Calculated properties

| Formula | System | Theory | Remark | Length of the shortest silicon–nickel bond [Å] | Si-Ni bond length (max) [Å] | Length of the Si–Si bond [Å] | Silicon–nitrogen bond distance to the adsorbate [Å] |
|---|---|---|---|---|---|---|---|
| clean NiSi(010) (Pnma setting, b the shortest axis) | surface Si atom (bonded to 4 Ni and Si, and to N of the adsorbate; level with the adsorbate-free surface's top heavy atom) beside intact adsorbed NH3, 0.89 nm⁻² coverage | r²SCAN+rVV10 | the thin slab distorts; the surface is metastable, as it has a lower form | 2.23 | 2.40 | 2.45 | 1.95 |